Formula & Case & Theory & Remark & Bader charge of the attacked In [e] & Bader charge of the leaving O [e] & Bader charge of the molecule's O [e] & Bader charge of the transferred H [e] \\
\hline
a-In2O3 & reaction In-O + H2O → In-OH + H-O of one molecule with one In-O bond, at one 2.23 Å bond picked as typical, with the attacked In bonded to 6 O, and the leaving O to 4 In at angles of 101°, 103° and 114° to the bond, with the molecule beside it, before it reacts & r2SCAN+rVV10 & a learned potential made the glass; other bonds change too & 1.91 & -1.29 & -1.32 & 0.62 \\